r²SCAN gives Ta2Ir2Au in P4/mbm an absorption of a small sphere in water (400 to 700 nm) of 11 μm²/μm³ and an absorption of a small sphere in water (700 to 1350 nm) of 5.8 μm²/μm³. r²SCAN+rVV10 gives BaBi2 in C2/m an absorption of a small sphere in water (400 to 700 nm) of 16 μm²/μm³ and an absorption of a small sphere in water (700 to 1350 nm) of 5.1 μm²/μm³. r²SCAN predicts that Rh2TiIn in P4/mmm has an absorption of a small sphere in water (400 to 700 nm) of 9.5 μm²/μm³ and an absorption of a small sphere in water (700 to 1350 nm) of 5.7 μm²/μm³. r²SCAN gives Fe3Ni2Pd2 in Cmmm an absorption of a small sphere in water (400 to 700 nm) of 13 μm²/μm³ and an absorption of a small sphere in water (700 to 1350 nm) of 4.5 μm²/μm³. r²SCAN predicts that CaMgPtSn in Cmc2_1 has an absorption of a small sphere in water (400 to 700 nm) of 17 μm²/μm³ and an absorption of a small sphere in water (700 to 1350 nm) of 6.6 μm²/μm³. r²SCAN gives YIr3P in I4mm an absorption of a small sphere in water (400 to 700 nm) of 14 μm²/μm³ and an absorption of a small sphere in water (700 to 1350 nm) of 3.6 μm²/μm³. r²SCAN predicts that Ca6ZnIn in I4/mmm has an absorption of a small sphere in water (400 to 700 nm) of 53 μm²/μm³ and an absorption of a small sphere in water (700 to 1350 nm) of 4.6 μm²/μm³. r²SCAN predicts that TiTaMn2 in Fm-3m has an absorption of a small sphere in water (400 to 700 nm) of 7.1 μm²/μm³ and an absorption of a small sphere in water (700 to 1350 nm) of 5.6 μm²/μm³. r²SCAN gives Zr4Au3 in I4/mmm an absorption of a small sphere in water (400 to 700 nm) of 13 μm²/μm³ and an absorption of a small sphere in water (700 to 1350 nm) of 4.7 μm²/μm³. r²SCAN predicts that Zr2TaMo3 in R-3m has an absorption of a small sphere in water (400 to 700 nm) of 9.8 μm²/μm³ and an absorption of a small sphere in water (700 to 1350 nm) of 3.2 μm²/μm³. r²SCAN gives Sc8Ge3SeS4 in R-3m an absorption of a small sphere in water (400 to 700 nm) of 18 μm²/μm³ and an absorption of a small sphere in water (700 to 1350 nm) of 8.4 μm²/μm³. r²SCAN predicts that MgWPd6 in P4/mmm has an absorption of a small sphere in water (400 to 700 nm) of 9.0 μm²/μm³ and an absorption of a small sphere in water (700 to 1350 nm) of 2.7 μm²/μm³.